Formula	Symmetry	Theory	Result
monoclinic ScCu3Zn6	P21/c	r2SCAN	Sc 3d orbital occupancy per atom 2.2; occupied Sc 3d band centre relative to EF -1.75 eV; Cu 3d orbital occupancy per atom 9.8; occupied Cu 3d band centre relative to EF -3.35 eV; Zn 3d orbital occupancy per atom 10; occupied Zn 3d band centre relative to EF -7.55 eV
hexagonal ScPtSn	P-62c	r2SCAN	Sc 3d orbital occupancy per atom 1.8; occupied Sc 3d band centre relative to EF -2.36 eV; Pt 5d orbital occupancy per atom 9.0; occupied Pt 5d band centre relative to EF -3.86 eV; Sn 5s orbital occupancy per atom 1.4; occupied Sn 5s band centre relative to EF -8.17 eV
Sc2RuGe	P4/mmm	r2SCAN	Ge 4p orbital occupancy per atom 3.1; occupied Ge 4p band centre relative to EF -3.19 eV
orthorhombic CuTaTe3	Pnma	r²SCAN+rVV10	Te 5p orbital occupancy per atom 4.3; occupied Te 5p band centre relative to EF -3.24 eV
AgH2F3	C2/c	r2SCAN	Ag 4d orbital occupancy per atom 10; occupied Ag 4d band centre relative to the VBM -0.53 eV; H 1s orbital occupancy per atom 0.3; occupied H 1s band centre relative to the VBM -7.46 eV; F 2p orbital occupancy per atom 5.6; occupied F 2p band centre relative to the VBM -4.06 eV
rhombohedral Ag7FeF12	R-3	r²SCAN+U	Ag 4d orbital occupancy per atom 9.7; occupied Ag 4d band centre relative to EF -1.64 eV; Fe 3d orbital occupancy per atom 5.5; occupied Fe 3d band centre relative to EF -6.62 eV; F 2p orbital occupancy per atom 5.7; occupied F 2p band centre relative to EF -4.04 eV
hexagonal GdCuAl	P-62m	r2SCAN	Gd 5d orbital occupancy per atom 2.3; occupied Gd 5d band centre relative to EF -2.14 eV; Gd 4f orbital occupancy per atom 7.0; occupied Gd 4f band centre relative to EF -5.14 eV; Cu 3d orbital occupancy per atom 9.7; occupied Cu 3d band centre relative to EF -3.40 eV
orthorhombic CeScSi3	Cmcm	r2SCAN	Ce 5d orbital occupancy per atom 2.6; occupied Ce 5d band centre relative to EF -2.86 eV; Ce 4f orbital occupancy per atom 1.1; occupied Ce 4f band centre relative to EF -0.50 eV; Sc 3d orbital occupancy per atom 1.9; occupied Sc 3d band centre relative to EF -1.83 eV
hexagonal CeRh3B2	P6/mmm	r2SCAN	Ce 5d orbital occupancy per atom 2.3; occupied Ce 5d band centre relative to EF -2.85 eV; Ce 4f orbital occupancy per atom 1.1; occupied Ce 4f band centre relative to EF -0.77 eV; Rh 4d orbital occupancy per atom 8.1; occupied Rh 4d band centre relative to EF -3.39 eV
kanonaite (MnAlSiO5)	-	r²SCAN+U	O 2p orbital occupancy per atom 5.2; occupied O 2p band centre relative to the VBM -3.67 eV
monoclinic Zr2TiPd4As4	Pm	r2SCAN	As 4s orbital occupancy per atom 1.6; occupied As 4s band centre relative to EF -12.03 eV; As 4p orbital occupancy per atom 3.7; occupied As 4p band centre relative to EF -4.08 eV
rhombohedral Ba2Zn(BO3)2	R-3m	r2SCAN	Ba 5p orbital occupancy per atom 5.9; occupied Ba 5p band centre relative to the VBM -10.59 eV; Zn 3d orbital occupancy per atom 10; occupied Zn 3d band centre relative to the VBM -4.24 eV; B 2p orbital occupancy per atom 1.1; occupied B 2p band centre relative to the VBM -4.15 eV
orthorhombic Mn2TeSe2	Immm	r2SCAN	Mn 3d orbital occupancy per atom 5.3; occupied Mn 3d band centre relative to EF -3.54 eV; Te 5s orbital occupancy per atom 1.9; occupied Te 5s band centre relative to EF -11.05 eV; Te 5p orbital occupancy per atom 4.6; occupied Te 5p band centre relative to EF -2.44 eV
monoclinic K2CuAsCl6	C2	r²SCAN+rVV10	As 4p orbital occupancy per atom 2.2; Cl 3p orbital occupancy per atom 5.5; occupied Cl 3p band centre relative to the VBM -3.84 eV
La2Pd4InAs3	P-4m2	r2SCAN	La 5d orbital occupancy per atom 2.1; occupied La 5d band centre relative to EF -2.54 eV; La 4f orbital occupancy per atom 0.2; occupied La 4f band centre relative to EF -1.95 eV; Pd 4d orbital occupancy per atom 9.3; occupied Pd 4d band centre relative to EF -3.33 eV
monoclinic Ca3NbO6	P21/c	r2SCAN	Nb 4d orbital occupancy per atom 2.5; occupied Nb 4d band centre relative to EF -3.19 eV; O 2p orbital occupancy per atom 5.1; occupied O 2p band centre relative to EF -1.61 eV
NaCaNbO4	Cmcm	r2SCAN	Nb 4d orbital occupancy per atom 2.7; occupied Nb 4d band centre relative to the VBM -2.76 eV; O 2p orbital occupancy per atom 5.0; occupied O 2p band centre relative to the VBM -1.58 eV
hexagonal Ni6Sn2P	P-62m	r2SCAN	P 3p orbital occupancy per atom 3.7; occupied P 3p band centre relative to EF -6.48 eV
rhombohedral MgSe2	R-3m	r2SCAN	Se 4p orbital occupancy per atom 4.7; occupied Se 4p band centre relative to the VBM -2.90 eV
cubic ZrNiPtZn	F-43m	r2SCAN	Zn 3d orbital occupancy per atom 10; occupied Zn 3d band centre relative to EF -7.30 eV
tetragonal La2PtCu3Ge4	P-4m2	r2SCAN	Cu 3d orbital occupancy per atom 9.7; occupied Cu 3d band centre relative to EF -3.47 eV; Ge 4s orbital occupancy per atom 1.5; occupied Ge 4s band centre relative to EF -8.73 eV; Ge 4p orbital occupancy per atom 3.0; occupied Ge 4p band centre relative to EF -3.19 eV
triclinic Gd6NiCl10	P-1	r²SCAN+rVV10	Gd 5d orbital occupancy per atom 1.8; occupied Gd 5d band centre relative to the VBM -3.04 eV; Gd 4f orbital occupancy per atom 7.1; occupied Gd 4f band centre relative to the VBM -5.92 eV; Ni 3d orbital occupancy per atom 8.6; occupied Ni 3d band centre relative to the VBM -2.46 eV
triclinic C20H26FNO2	P1	r²SCAN+rVV10	C 2p orbital occupancy per atom 2.9; occupied C 2p band centre relative to the VBM -3.93 eV; H 1s orbital occupancy per atom 0.7; occupied H 1s band centre relative to the VBM -4.30 eV; O 2p orbital occupancy per atom 4.4; occupied O 2p band centre relative to the VBM -3.83 eV
Sc3CrMn8	P1	r2SCAN	Sc 3d orbital occupancy per atom 2.0; occupied Sc 3d band centre relative to EF -1.55 eV; Cr 3d orbital occupancy per atom 5.0; occupied Cr 3d band centre relative to EF -1.90 eV; Mn 3d orbital occupancy per atom 5.6; occupied Mn 3d band centre relative to EF -3.18 eV